Computed values

With WC, we obtain for Na$_2$CuSnCl$_6$ (R3, No. 146) a volume of 23.6 A^3/atom.
Calculations on Cr$_3$Al$_2$B$_2$ (Cmmm, No. 65) with PET-OMat-S (machine-learned potential) (remark: not the ground state; without LO-TO splitting) yield a top zone-centre optical mode of 874 cm^-1.
Calculations on Co2Cu3 (R-3m) with PBEsol+SOC yield a D(E) averaged from about 0.2 eV below to about 0.2 eV above E$_F$ of 0.567 states/eV per atom, a largest single-site spin moment (m$_{max}$) of 1.594 μB and a maximum absolute local orbital moment of 0.077 μB.
Calculations on Ba2FePbS6 (P4/mmm) with SCAN+rVV10 yield a reflectivity at 589 nm of 40.86 %, an index of refraction at 589 nm of 1.632, an imaginary part of the refractive index at 589 nm of 2.027, an index of refraction at 193 nm of 1.788 and an imaginary part of the refractive index at 193 nm of 1.498.
Calculations on C$_{14}$H$_{14}$Br$_2$N$_2$OZn (P$\bar{1}$, No. 2) with evGW0@r2SCAN yield a calculated band gap of 4.29 eV.
Calculations on CoRu$_2$Au (P4/mmm, No. 123) with PBEsol (remark: doubtful) yield a net magnetic moment μ of 0.23 μ_B/atom.
With HISS, we obtain for Zr2CrTi2Mn (Cmcm) (remark: doubtful: it relaxed to a cell whose proportions differ from the given one's by over 8%) a calculated band gap of 0.00 eV.
Calculations on Fe5Co4Si3 (Imm2) with LDA yield a net magnetic moment μ of 1.25 μ_B/atom.
Calculations on SiGe3N4O2 (P1) (+4.5% biaxial strain in the (001) plane, other dimensions held) with G0W0+BSE yield a BSE refractive index at 589 nm of 1.930.
With EAM (force field), we obtain for FePd (Pmma, No. 51) (remark: without LO-TO splitting) a top zone-centre optical mode of 231 cm^-1.
With r²SCAN, we obtain for Co$_5$Ga$_4$Al (P4/mmm, No. 123) (uniaxially strained by -0.75% along [110]) a lattice parameter a of 2.830 Å, a c-axis lattice parameter of 14.25 Å, a D$_{calc}$ of 8.737 g/cm3, an avg. NN distance r$_{NN}$ of 2.449 Å, a shortest Co–X distance (X in the first shell) of 2.445 Å and a largest Co–ligand distance in the first coordination shell of 2.468 Å.
With PBEsol, we obtain for Nb$_3$ZrBi$_2$P$_2$ (P3m1, No. 156) an incompressibility of 132 GPa.
Calculations on YGe (F$\bar{4}$3m, No. 216) with PBEsol yield a volume of 33.3 A^3/atom.
Calculations on YGe$_2$ (I4/mmm, No. 139) with MS2 yield a D(E) averaged from about 0.2 eV below to about 0.2 eV above E$_F$ of 0.657 states/eV per atom, a Fermi-surface average of v$_F$ of 5.109 10⁵ m/s and an energy per atom referenced to the AlB$_2$-type structure of 115.9 meV/atom.
With HSE06, we obtain for GeSb$_2$Te$_4$ (R3m, No. 160) (+2.4% strain along the [11$\bar{2}$0] axis, no transverse cell relaxation) a calculated minimum vertical band gap of 0.400 eV.
With HSE06, we obtain for C$_6$H$_{12}$O$_6$Re$_2$S$_2$ (P$\bar{1}$, No. 2) (at a pressure of 2 GPa) (remark: doubtful) a direction-averaged hole mass m$_h$ (harmonic mean) of 3.221 m_e.